First-principles data

[RPBE] Al at the Σ3 (112)[1-10] symmetric tilt grain boundary (coherent twin) in bcc W, 1.36 solute atoms per nm² (remark: the same calculation in r2SCAN missed its lab check): segregation energy from its most stable site in bulk W (negative if bound) (most stable site) = -0.14 eV